First-principles data

We ran BEEF-vdW on rescaled rev-vdW-DF2 geometries on Al substituting for one Si atom at a depth of 0.5 Å in Si-terminated tetragonal MoSi2(112) (remark: the same calculation in rev-vdW-DF2 missed its lab check on pure metals) and found that its substitution energy (Al taken from solid Al, Si returned to solid Si) is -0.02 eV and its segregation energy (from the like site 4.4 Å deep, negative if this site is favored) is -0.19 eV.
When Ti in place of one Ru atom 2.2 Å below the Ru/Si-terminated CsCl-type RuSi(110) surface is calculated with r2SCAN+rVV10 on rescaled rev-vdW-DF2 geometries (remark: the same calculation in rev-vdW-DF2 missed its lab check on pure metals), the substitution energy (Ti taken from solid Ti, Ru returned to solid Ru) is 0.51 eV and the segregation energy (from the like site 4.2 Å deep, negative if this site is favored) is -0.73 eV.
We ran rev-vdW-DF2 on tungsten replacing one ruthenium atom in the topmost atomic plane of the aluminum/ruthenium-terminated (110) surface of RuAl (remark: this method missed its lab check on pure metals) and found that its substitution energy (W taken from solid W, Ru returned to solid Ru) is 0.91 eV and its segregation energy (from the like site 4.2 Å deep, negative if this site is favored) is -0.39 eV.
We ran BEEF-vdW on rescaled rev-vdW-DF2 geometries on Ge in place of one Mo atom 2.1 Å below the Mo(110) surface (remark: the same calculation in rev-vdW-DF2 missed its lab check on pure metals; run without spin, though it may be magnetic) and found that its substitution energy (Ge taken from solid Ge, Mo returned to solid Mo) is 0.26 eV and its segregation energy (from the like site 4.4 Å deep, negative if this site is favored) is 0.17 eV.
When the Al-terminated Al3Ta(110) surface with one Al atom at 4.0 Å depth replaced by Cl is calculated with BEEF-vdW on rescaled rev-vdW-DF2 geometries (remark: the same calculation in rev-vdW-DF2 missed its lab check on pure metals), the substitution energy (Cl taken from gaseous HCl minus ½ H2, Al returned to solid Al) is 3.84 eV.
We ran RPBE on rescaled rev-vdW-DF2 geometries on the Si-terminated C54-TiSi2(111) surface with one Si atom at 4.4 Å depth replaced by Br (axis convention a < b < c) (remark: the same calculation in rev-vdW-DF2 missed its lab check on pure metals; the clean surface is partly reconstructed) and found that its substitution energy (Br taken from gaseous HBr minus ½ H2, Si returned to solid Si) is 2.83 eV.
We ran r2SCAN+rVV10 on rescaled rev-vdW-DF2 geometries on Ga substituting for one Si atom at a depth of 0.5 Å in Si-terminated tetragonal WSi2(112) (remark: the same calculation in rev-vdW-DF2 missed its lab check on pure metals) and found that its substitution energy (Ga taken from gaseous GaH3 minus 3/2 H2, Si returned to solid Si) is -1.53 eV and its segregation energy (from the like site 4.4 Å deep, negative if this site is favored) is -0.57 eV.
When Ru(0001) with one Ru atom 4.2 Å below the surface replaced by O (O moves off-site on relaxation) is calculated with RPBE on rescaled rev-vdW-DF2 geometries (remark: the same calculation in rev-vdW-DF2 missed its lab check on pure metals), the substitution energy (O taken from gaseous H2O minus H2, Ru returned to solid Ru) is 4.06 eV.
We ran RPBE on rescaled rev-vdW-DF2 geometries on In in place of one Nb atom 1.2 Å below the Si-terminated NbSi2(10-12) surface (In relaxes off the site) (remark: the same calculation in rev-vdW-DF2 missed its lab check on pure metals) and found that its substitution energy (In taken from gaseous InH3 minus 3/2 H2, Nb returned to solid Nb) is -0.17 eV and its segregation energy (from the like site 4.1 Å deep, negative if this site is favored) is -2.71 eV.
When B in place of one N atom 2.4 Å below the N-terminated ε-TaN(10-11) surface is calculated with BEEF-vdW on rescaled rev-vdW-DF2 geometries (remark: the same calculation in rev-vdW-DF2 missed its lab check on pure metals), the substitution energy (B taken from gaseous BH3 minus 3/2 H2, N returned to gaseous NH3 minus 3/2 H2) is 0.43 eV and the segregation energy (from the like site 4.8 Å deep, negative if this site is favored) is -0.39 eV.
When the CoSi2(111) slab with one Cu atom substituted at the Co site 3.8 Å below its Si-terminated surface is calculated with RPBE on rescaled rev-vdW-DF2 geometries (remark: the same calculation in rev-vdW-DF2 missed its lab check on pure metals; the thin clean slab is slightly more stable with its upper planes slid), the substitution energy (Cu taken from solid Cu, Co returned to ferromagnetic solid Co) is 1.38 eV.
When the δ-Ni2Si(100) slab in which one Si atom 0.6 Å below the Ni-terminated surface is replaced by In (indium atom shifts off its nominal site on relaxing, crystal axes b < a < c) is calculated with RPBE on rescaled rev-vdW-DF2 geometries (remark: the same calculation in rev-vdW-DF2 missed its lab check on pure metals; the clean slab may be magnetic; run without spin, though it may be magnetic), the substitution energy (In taken from gaseous InH3 minus 3/2 H2, Si returned to solid Si) is -0.76 eV.
We ran RPBE on r2SCAN geometries on substitutional Al on the Ti site in amorphous Ti42C17N41 (site average) (remark: not checked against measurements; a learned potential made the glass) and found that its substitution energy (against bulk Al and bulk Ti) is 1.56 eV.
We ran BEEF-vdW on rescaled rev-vdW-DF2 geometries on substitutional C at the Ti site 3.8 Å below the Si/Ti-terminated Ti5Si3(0001) surface (C moves off-site on relaxation) (remark: the same calculation in rev-vdW-DF2 missed its lab check on pure metals) and found that its substitution energy (C taken from gaseous CH4 minus 2 H2, Ti returned to solid Ti) is 5.24 eV.
We ran rev-vdW-DF2 on W in place of one Pt atom in the top plane of the Pt(111) surface (remark: this method missed its lab check on pure metals) and found that its substitution energy (W taken from solid W, Pt returned to solid Pt) is -0.84 eV.
We ran r2SCAN+rVV10 on rescaled rev-vdW-DF2 geometries on a single substitutional B impurity in the surface plane of Cu(100) (remark: the same calculation in rev-vdW-DF2 missed its lab check on pure metals) and found that its substitution energy (B taken from gaseous BH3 minus 3/2 H2, Cu returned to solid Cu) is 0.12 eV and its segregation energy (from the like site 5.4 Å deep, negative if this site is favored) is -0.66 eV.
When Ir on Ti's site in amorphous Ti42C17N41 (mean over sites) is calculated with RPBE on r2SCAN geometries (remark: not checked against measurements; a learned potential made the glass), the substitution energy (against bulk Ir and bulk Ti) is 3.82 eV.
When the Mo3Si(110) slab with one Ti atom substituted at the Mo site 4.1 Å below its Si-terminated surface is calculated with RPBE on rescaled rev-vdW-DF2 geometries (remark: the same calculation in rev-vdW-DF2 missed its lab check on pure metals), the substitution energy (Ti taken from solid Ti, Mo returned to solid Mo) is -0.75 eV.
When B substituting for one Si atom in the top layer of Si/Ti-terminated TiSi(210) (axes b < c < a) is calculated with rev-vdW-DF2 (remark: this method missed its lab check on pure metals), the substitution energy (B taken from gaseous BH3 minus 3/2 H2, Si returned to solid Si) is 0.13 eV and the segregation energy (from the like site 5.0 Å deep, negative if this site is favored) is 0.70 eV.
When Ir(111) with one Ir atom 2.2 Å below the surface replaced by Ti is calculated with rev-vdW-DF2 (remark: this method missed its lab check on pure metals), the substitution energy (Ti taken from solid Ti, Ir returned to solid Ir) is -3.34 eV and the segregation energy (from the like site 4.4 Å deep, negative if this site is favored) is -0.64 eV.
When one F atom filling a single Al vacancy 4.4 Å beneath the Al/Ir-terminated (110) facet of IrAl is calculated with RPBE on rescaled rev-vdW-DF2 geometries (remark: the same calculation in rev-vdW-DF2 missed its lab check on pure metals), the substitution energy (F taken from gaseous HF minus ½ H2, Al returned to solid Al) is 6.09 eV.
When Mo in place of one Si atom 0.3 Å below the Ni/Si-terminated NiSi(111) surface (axes b < a < c, Mo relaxes off the site) is calculated with rev-vdW-DF2 (remark: this method missed its lab check on pure metals), the substitution energy (Mo taken from solid Mo, Si returned to solid Si) is 2.15 eV and the segregation energy (from the like site 4.9 Å deep, negative if this site is favored) is -0.52 eV.
We ran BEEF-vdW on rescaled rev-vdW-DF2 geometries on the Si-terminated PtSi(011) surface with one Si atom at 5.1 Å depth replaced by Mg (axis convention b < a < c) (remark: the same calculation in rev-vdW-DF2 missed its lab check on pure metals) and found that its substitution energy (Mg taken from solid Mg, Si returned to solid Si) is -0.48 eV.
When one Ru atom filling a single Al vacancy in the top atomic layer of the Al-terminated (110) facet of Al3Ti is calculated with r2SCAN+rVV10 on rescaled rev-vdW-DF2 geometries (remark: the same calculation in rev-vdW-DF2 missed its lab check on pure metals), the substitution energy (Ru taken from solid Ru, Al returned to solid Al) is 0.78 eV and the segregation energy (from the like site 5.4 Å deep, negative if this site is favored) is 0.45 eV.